* In7Ni2Mg3 (Cmmm, No. 65): r²SCAN reflectivity for light of wavelength 450 nm 71 %, reflectivity for light of wavelength 550 nm 71 %, reflectivity for light of wavelength 633 nm 73 %, reflectivity for light of wavelength 650 nm 73 %
* Al8Fe4Ti (I4/mmm, No. 139): r²SCAN reflectivity for light of wavelength 450 nm 44 %, reflectivity for light of wavelength 550 nm 46 %, reflectivity for light of wavelength 633 nm 49 %, reflectivity for light of wavelength 650 nm 50 %
* MnMgGe (P4/nmm, No. 129): r²SCAN reflectivity for light of wavelength 450 nm 47 %, reflectivity for light of wavelength 550 nm 51 %, reflectivity for light of wavelength 633 nm 48 %, reflectivity for light of wavelength 650 nm 48 %
* PdIr4La6 (I-42m, No. 121): r²SCAN reflectivity for light of wavelength 450 nm 50 %, reflectivity for light of wavelength 550 nm 53 %, reflectivity for light of wavelength 633 nm 50 %, reflectivity for light of wavelength 650 nm 50 %
* Al3GaAu4Sr2 (P-4m2, No. 115): r²SCAN reflectivity for light of wavelength 450 nm 67 %, reflectivity for light of wavelength 550 nm 72 %, reflectivity for light of wavelength 633 nm 71 %, reflectivity for light of wavelength 650 nm 70 %
* Sc2CuAu (P4/mmm): r²SCAN reflectivity for light of wavelength 450 nm 28 %, reflectivity for light of wavelength 550 nm 35 %, reflectivity for light of wavelength 633 nm 49 %, reflectivity for light of wavelength 650 nm 50 %
* IrNi3Ca2Ge4 (P-4m2, No. 115): r²SCAN reflectivity for light of wavelength 450 nm 46 %, reflectivity for light of wavelength 550 nm 57 %, reflectivity for light of wavelength 633 nm 60 %, reflectivity for light of wavelength 650 nm 61 %
* PdRhZr4 (Cmmm, No. 65): r²SCAN reflectivity for light of wavelength 450 nm 57 %, reflectivity for light of wavelength 550 nm 61 %, reflectivity for light of wavelength 633 nm 63 %, reflectivity for light of wavelength 650 nm 64 %
* Mo4W3V4 (I4/mmm, No. 139): r²SCAN reflectivity for light of wavelength 450 nm 57 %, reflectivity for light of wavelength 550 nm 57 %, reflectivity for light of wavelength 633 nm 59 %, reflectivity for light of wavelength 650 nm 60 %
* Al6GaAg3 (P-3m1, No. 164): r²SCAN reflectivity for light of wavelength 450 nm 84 %, reflectivity for light of wavelength 550 nm 82 %, reflectivity for light of wavelength 633 nm 83 %, reflectivity for light of wavelength 650 nm 83 %
* BaMgAu2 (Pnma): r²SCAN reflectivity for light of wavelength 450 nm 50 %, reflectivity for light of wavelength 550 nm 55 %, reflectivity for light of wavelength 633 nm 65 %, reflectivity for light of wavelength 650 nm 65 %
* Pd8PTe2 (C2/m, No. 12): r²SCAN reflectivity for light of wavelength 450 nm 43 %, reflectivity for light of wavelength 550 nm 46 %, reflectivity for light of wavelength 633 nm 51 %, reflectivity for light of wavelength 650 nm 51 %
* La4As3F (Cmmm, No. 65): r2SCAN+rVV10 reflectivity for light of wavelength 450 nm 28 %, reflectivity for light of wavelength 550 nm 29 %, reflectivity for light of wavelength 633 nm 24 %, reflectivity for light of wavelength 650 nm 23 %
* Ga3PtBa (I4mm, No. 107): r²SCAN reflectivity for light of wavelength 450 nm 50 %, reflectivity for light of wavelength 550 nm 65 %, reflectivity for light of wavelength 633 nm 70 %, reflectivity for light of wavelength 650 nm 71 %
* AuAg2Sb (P4/mmm, No. 123): r²SCAN reflectivity for light of wavelength 450 nm 61 %, reflectivity for light of wavelength 550 nm 66 %, reflectivity for light of wavelength 633 nm 67 %, reflectivity for light of wavelength 650 nm 66 %
* Ni5Sc (F-43m, No. 216): r²SCAN reflectivity for light of wavelength 450 nm 55 %, reflectivity for light of wavelength 550 nm 64 %, reflectivity for light of wavelength 633 nm 66 %, reflectivity for light of wavelength 650 nm 66 %